{"formula": "zinc-blende Sn0.5Ge0.5", "xc": "GFN1-xTB (tight binding)", "bulk modulus B [GPa]": 65}
{"formula": "cubic La2O3", "case": "lutetium on the lanthanum site (site 2 of 2), 1 in 16", "xc": "SevenNet-0 (machine-learned potential)", "substitution energy [eV]": -0.22}
{"formula": "In2AlPAs2", "sg": "Cm", "case": "(010) surface, 4.1 Å film", "xc": "PET-MAD-S 1.6+D3(BJ) (machine-learned potential)", "surface formation energy [J/m^2]": 0.70}
{"formula": "beta-Si3N4", "case": "neutral silicon vacancy, 28-atom cell", "xc": "HSE06+D3(BJ)", "calculated largest eigenvalue gap in the neighborhood of the Fermi level [eV]": 4.148, "calculated gap between the highest occupied and lowest unoccupied levels [eV]": 0.000, "total spin moment m_s of the cell [μ_B]": 2.001, "highest spin magnetic moment among all atomic sites [μ_B]": 0.777, "experiment": "undoped Si3N4 (amorphous): band gap = 5.0 eV (approximate value)"}
{"formula": "Li4Mg2AuGa(11-20) surface", "sg": "R3m, No. 160", "case": "11.5 Å film", "xc": "WC", "vacuum work function [eV]": 3.38}
{"formula": "Cs4PBr", "sg": "R-3m", "case": "neutral Br vacancy, 24-atom cell", "xc": "DFT-LDA", "density of states N(E) averaged over approximately E_F ± 0.4 eV [states/eV per atom]": 0.373}
{"formula": "ordered Sc0.8In0.2N", "sg": "C2/m, No. 12", "case": "carbon on the nitrogen site (next to 6 Sc), 1 in 15", "xc": "DFT (PBE)", "calculated largest eigenvalue gap in the neighborhood of the Fermi level [eV]": 0.462, "calculated gap between the highest occupied and lowest unoccupied levels [eV]": 0.000}
{"formula": "YNbO4", "sg": "P21, No. 4", "case": "neutral niobium vacancy, 24-atom cell, from the pure elements", "xc": "DFT (PBEsol)", "ΔE_f [eV]": 14.83}
{"formula": "DyMn2Si2", "sg": "I4/mmm, No. 139", "xc": "MACE-MPA-0 (machine-learned potential)", "V/N [Å³ per atom]": 15.7}
{"formula": "NbW4(0001) surface", "sg": "R-3m, No. 166", "case": "13.9 Å film", "xc": "DFT (PBE)", "vacuum work function [eV]": 4.17}
{"formula": "ScSbSeTe2", "sg": "Cm", "case": "sheet, 2 layers", "xc": "optB88-vdW", "calculated lowest direct bandgap [eV]": 0.163}
{"formula": "Sr2AuC", "sg": "Cmcm, No. 63", "xc": "DFT (PBE)", "remark": "doubtful: it includes the strain energy of another functional's geometry", "formation energy from the elements [eV per atom]": 0.18}
{"formula": "In3As2Sb(100) surface", "sg": "I-4m2, No. 119", "case": "8.9 Å film", "xc": "PET-OMAD-S (machine-learned potential)", "surface formation energy [J/m^2]": 0.47}
{"formula": "La2YScO6", "sg": "Cm, No. 8", "xc": "DFT-LDA", "a [angstrom]": 13.03, "cell length b [angstrom]": 3.742, "unit-cell parameter c [angstrom]": 6.335, "density [g/cm^3]": 6.192, "average distance from each atom to its closest neighbor [angstrom]": 2.178, "conventional unit-cell parameter β [degrees]": 118.2}
{"formula": "NiCu", "sg": "P-6m2", "case": "(11-20) surface, 4.9 Å film", "xc": "SevenNet-0 (machine-learned potential)", "surface formation energy [J/m^2]": 1.74}
{"formula": "EuGe2-type BaSi2(11-20) surface", "case": "6.1 Å film", "xc": "DFT-LDA", "remark": "doubtful: it includes the strain energy of another functional's geometry", "surface formation energy [J/m^2]": 0.82}